First-principles data

PBEsol gives monoclinic Al8 O8 Se3 Te1 in #12 (external pressure of 5 GPa) a cell length a of 9.992 Å, a unit-cell parameter b of 9.994 Å, a cell length c of 6.433 Å, a mass per unit volume of 3.982 g/cm³, a ⟨dNN⟩ of 1.968 Å and a distance from oxygen to the closest atom in its first coordination shell of 1.889 Å.